DFT results

Within B2GP-PLYP-D3(BJ)//ωB97X-D3(BJ), the gas-phase DEA reaction LaOF + e⁻ → LaF + O⁻ (remark: not checked against measurements) is found to have a thermochemical onset at 0 K of 5.89 eV.